Computed values

compound; symmetry; system; theory; remark; result
orthorhombic Cu2Pd5Sb; Fmmm; -; DFT-r2SCAN; -; "lattice constant a 9.237 Å; lattice constant b 9.237 Å; lattice constant c 11.31 Å"
orthorhombic V2Mg3O8; Cmce; Fe atom occupying a Mg lattice site (Fe(Mg)) (site 2 of 2), 1 in every 6 substituted; PBEsol+DMFT; -; "largest lasting moment of a d shell in the paramagnet 3.742 μB; largest instantaneous moment of a d shell 3.790 μB"
TaNi2Al3; P4/mmm; -; DFT-HSE06; -; density of states within about 0.4 eV of the Fermi level 0.291 states/eV per atom
hexagonal Cu3Co2Ti3; P-62m; -; DFT-PBEsol; without LO-TO splitting; highest zone-center phonon 291 cm-1
Sc2ZnAl; P4/mmm; Y substituting for Sc, 12.5% Y; OFR2; -; density of states within about 0.4 eV of the Fermi level 0.610 states/eV per atom
spinel GeCu2O4; -; Ir atom occupying a Cu lattice site (IrCu), 1 in every 8 substituted; DFT (LDA); doubtful; "net spin moment of the cell 0.257 μB; largest spin moment on one atom 0.447 μB"
MnPt2Zn8; Immm; (010) surface, 7.0 Å film; PET-OMat-S (machine-learned potential); not the ground state; surface energy 0.78 J/m2
rhombohedral Ag2B2MnO6; R-3; Ge atom occupying a B lattice site (GeB), 1 in every 8 substituted; DFT-r2SCAN; -; "lattice constant a 4.867 Å; lattice constant c 17.41 Å; mean distance from the doped site to its 3 nearest neighbours 1.806 Å; change in volume per atom 2.608 %"